{"formula": "InGa3N2As2", "sg": "P3m1", "case": "neutral As vacancy (next to 3 Ga and 1 In), 32-atom cell", "xc": "HSE06", "remark": "doubtful", "total magnetic moment per cell [μ_B]": 0.500, "largest single-site spin moment (m_max) [μ_B]": 0.055}
{"formula": "ordered In0.25Ga0.75P0.5As0.5", "sg": "R3m, No. 160", "case": "tin replacing arsenic (site 1 of 4), on 1 of 12 sublattice sites", "xc": "r2SCAN", "remark": "doubtful", "total magnetic moment per cell [μ_B]": 0.177, "largest single-site spin moment (m_max) [μ_B]": 0.017}
{"formula": "neptunium diarsenide", "sg": "P4/nmm, No. 129", "case": "neutral neptunium monovacancy, 24 atoms per supercell", "xc": "AM05", "remark": "doubtful", "total magnetic moment per cell [μ_B]": 18.61}
{"formula": "Al6BAs7", "sg": "R3m, No. 160", "case": "lead replacing aluminum (site 2 of 6), on 1 of 24 sublattice sites", "xc": "r2SCAN+rVV10", "remark": "doubtful: the moment doesn't fit the electron count, so bands are partly filled on this k-mesh", "total magnetic moment per cell [μ_B]": 0.556, "largest single-site spin moment (m_max) [μ_B]": 0.076}
{"formula": "CsNiC3N3S3", "sg": "P21/c, No. 14", "case": "neutral carbon monovacancy (site 3 of 3), 44 atoms per supercell", "xc": "optB88-vdW", "remark": "doubtful: the moment doesn't fit the electron count, so bands are partly filled on this k-mesh", "total magnetic moment per cell [μ_B]": 7.836, "largest single-site spin moment (m_max) [μ_B]": 1.409}
{"formula": "KNaOsCl6", "sg": "P312", "case": "Zn substituting for Na, 1 in 6", "xc": "r2SCAN+rVV10", "total magnetic moment per cell [μ_B]": 11, "largest single-site spin moment (m_max) [μ_B]": 1.334}
{"formula": "Y3CuSiSe7", "sg": "P63, No. 173", "case": "iodine replacing selenium (site 2 of 3), on 1 of 14 sublattice sites", "xc": "PBEsol", "remark": "doubtful", "total magnetic moment per cell [μ_B]": 0.375, "largest single-site spin moment (m_max) [μ_B]": 0.052}
{"formula": "Na2LiRhCl6", "sg": "R3, No. 146", "case": "neutral rhodium on the sodium site (site 2 of 2), 30 atoms per supercell", "xc": "r2SCAN+D3(BJ)-ATM", "total magnetic moment per cell [μ_B]": 2, "largest single-site spin moment (m_max) [μ_B]": 0.788}
{"formula": "LuScB2O6", "sg": "R-3", "case": "neutral Lu vacancy, 40-atom cell", "xc": "r2SCAN", "total magnetic moment per cell [μ_B]": 3, "largest single-site spin moment (m_max) [μ_B]": 0.227}
{"formula": "calcium manganese pyrophosphate", "sg": "P-1, No. 2", "case": "nitrogen replacing oxygen (site 7 of 7), on 1 of 28 sublattice sites", "xc": "r2SCAN", "total magnetic moment per cell [μ_B]": 19, "largest single-site spin moment (m_max) [μ_B]": 4.589}
{"formula": "Sr2BN2F", "sg": "Pnma, No. 62", "case": "sulfur replacing nitrogen (6-fold site), on 1 of 16 sublattice sites", "xc": "r2SCAN+D4", "total magnetic moment per cell [μ_B]": 1, "largest single-site spin moment (m_max) [μ_B]": 0.092}
{"formula": "Mg2OS", "sg": "Pmmn, No. 59", "case": "arsenic replacing sulfur, on 1 of 8 sublattice sites", "xc": "PBEsol+SOC", "total magnetic moment per cell [μ_B]": 0.988, "largest single-site spin moment (m_max) [μ_B]": 0.267, "largest absolute orbital contribution to an atom's magnetic moment [μ_B]": 0.028}
{"formula": "chalcopyrite cadmium germanium phosphide", "case": "vanadium replacing cadmium, 10% V substitution", "xc": "r2SCAN", "total magnetic moment per cell [μ_B]": 3, "largest single-site spin moment (m_max) [μ_B]": 2.254}
{"formula": "Y2WO6", "sg": "P42/mnm", "case": "Sr substituting for Y, 1 in 8", "xc": "r2SCAN", "remark": "doubtful: the moment doesn't fit the electron count, so bands are partly filled on this k-mesh", "total magnetic moment per cell [μ_B]": 0.870, "largest single-site spin moment (m_max) [μ_B]": 0.068}
{"formula": "WSSe", "sg": "P-6m2", "case": "Bi substituting for Se, 12.5% Bi", "xc": "LDA", "remark": "doubtful", "total magnetic moment per cell [μ_B]": 0.035, "largest single-site spin moment (m_max) [μ_B]": 0.005}
{"formula": "CdZn5S5Se", "sg": "Cm, No. 8", "case": "arsenic replacing sulfur (site 1 of 5), on 1 of 15 sublattice sites", "xc": "B3LYP", "remark": "doubtful", "total magnetic moment per cell [μ_B]": 0.000, "largest single-site spin moment (m_max) [μ_B]": 0.000}
{"formula": "w-BN", "sg": "P63mc", "case": "Cl substituting for N, 4.17% Cl", "xc": "PBEsol", "remark": "doubtful: the cell's symmetry or starting geometry may have kept it from a lower structure", "total magnetic moment per cell [μ_B]": 0.377, "largest single-site spin moment (m_max) [μ_B]": 0.032}
{"formula": "ThFe4P12", "sg": "Im-3, No. 204", "case": "neutral iron on the phosphorus site, 34 atoms per supercell", "xc": "PBEsol", "total magnetic moment per cell [μ_B]": 1, "largest single-site spin moment (m_max) [μ_B]": 1.114}
{"formula": "ordered KTa0.75Nb0.25O3", "sg": "Im-3m, No. 229", "case": "zirconium replacing tantalum, on 1 of 6 sublattice sites", "xc": "HSE06", "remark": "doubtful", "total magnetic moment per cell [μ_B]": 1}
{"formula": "ε-Fe5Al8", "case": "manganese replacing aluminum (12-fold site), on 1 of 16 sublattice sites", "xc": "PBEsol", "remark": "doubtful", "total magnetic moment per cell [μ_B]": 16.52}
{"formula": "hexagonal GaTe", "sg": "P63/mmc", "case": "Fe substituting for Te, 1 in 16", "xc": "r2SCAN+D3(BJ)", "remark": "doubtful: the moment doesn't fit the electron count, so bands are partly filled on this k-mesh", "total magnetic moment per cell [μ_B]": 3.685, "largest single-site spin moment (m_max) [μ_B]": 3.341}
{"formula": "HfSe", "sg": "I41md", "case": "Bi substituting for Hf, 1 in 18", "xc": "PBEsol", "remark": "doubtful", "total magnetic moment per cell [μ_B]": 0.400, "largest single-site spin moment (m_max) [μ_B]": 0.035}
{"formula": "alpha-molybdenum ditelluride", "case": "lithium replacing molybdenum, on 1 of 8 sublattice sites", "xc": "PBEsol", "remark": "doubtful: the moment doesn't fit the electron count, so bands are partly filled on this k-mesh", "total magnetic moment per cell [μ_B]": 1.89, "largest single-site spin moment (m_max) [μ_B]": 0.617}
{"formula": "Mn2GeI6", "case": "neutral manganese monovacancy in a sheet, 36 atoms per supercell", "xc": "PBEsol", "remark": "not the ground state", "total magnetic moment per cell [μ_B]": 33, "largest single-site spin moment (m_max) [μ_B]": 4.385}